| compound | symmetry | system | functional | result |
|---|---|---|---|---|
| Mo13Nb3 | Amm2, No. 38 | ε_biax = -1.6% in the (001) plane | CHGNet 0.3.0 (machine-learned potential) | E(ε) − E(0) 4.399 meV per atom; mean in-plane normal stress in the tension-positive convention -2.954 GPa |
| InAl2Fe3Co6 | Immm, No. 71 | -1.5% uniaxial deformation along [100] | SevenNet-0 (machine-learned potential) | E(ε) − E(0) 1.318 meV per atom; applied uniaxial stress (σ > 0 for tension) -2.327 GPa |